DFT results

Crystal	System	Functional	Remark	Calculated band center of the majority-spin Tl p states within the gap relative to E_VBM [eV]	Calculated onset of the majority-spin Tl p-derived gap state above the VBM [eV]	Calculated top of the spin-majority Tl p states within the gap relative to the valence band maximum [eV]	Occupation of the in-gap majority-spin Tl p state [%]	Share on Tl of the majority-spin Tl p level in the gap [%]
4H-SiC (P63mc) doped with thallium to 1.3×10²¹ cm⁻³ (2.78% of the carbon sites)	charge-neutral periodic doping, hexagonal site bonded to 4 silicon atoms, cell fixed to the undoped r2SCAN lattice, dopant site symmetry 3m, no spin-orbit interaction	TASK on r2SCAN geometries	not checked against measurements; another form is close in energy, and other methods may prefer it	1.64	1.12	2.36	94	32